First-principles data

| Formula | Symmetry | System | Method | Remark | Result |
|---|---|---|---|---|---|
| Ba5 Ga5 Sn1 | P-6m2, hexagonal | Pb substitutional on Sn, 1 out of 4 | DFT-HSE06 | doubtful | average DOS within approximately ±0.4 eV of the Fermi level 0.268 states/eV per atom |
| (100) Pd2 Pt2 Sn1 surface | C2/m, monoclinic | d_slab = 9.4 Å | rev-vdW-DF2 | - | E_vac − E_F 5.04 eV |
| Fe4 Ni5 Pd4 | I4/m, tetragonal | - | PBEsol+DMFT | - | largest long-lived d-shell local moment in the paramagnetic state 2.691 μB; largest instantaneous d-shell moment m_inst 2.864 μB |
| Cu1 Ni2 Ru1 | P4/mmm, tetragonal | - | OFR2 | doubtful: it includes the strain energy of another functional's geometry | enthalpy of formation 0.08 eV/atom |
| Ag1 Ir1 Mo5 Ti1 | Pmm2, orthorhombic | Cd substitutional on Ag, 1 out of 4 | TM | - | average DOS within approximately ±0.4 eV of the Fermi level 0.989 states/eV per atom |
| Cu1 Ga1 Mg4 | C2/c, monoclinic | - | r2SCAN+SOC | - | calculated VBM–CBM gap 0.00 eV |
| (100) Ag1 Cl5 K4 surface | I4, tetragonal | d_slab = 4.8 Å | PBEsol+D3 | - | electron affinity χ 1.74 eV |
| (100) Pd1 Pt2 Ti2 surface | P4/mbm, tetragonal | d_slab = 14.6 Å | rMS-RPBEl | - | average DOS within approximately ±0.2 eV of the Fermi level 0.779 states/eV per atom |